Simulation summary

hydroxylated monoclinic HfO2(-111), with 2.3 terminal OH and 2.3 bridging OH per nm², B atom (bonded to 3 H, and to O of the surface) of intact adsorbed BH3, coverage 0.76 per nm²
functional: PBEsol ΔSCF on r²SCAN+rVV10 geometries
remark: its lab check passed, but had no case like this
BE(B 1s) relative to E_vac of the surface prior to adsorption (single-line experimental calibration): 194.77 eV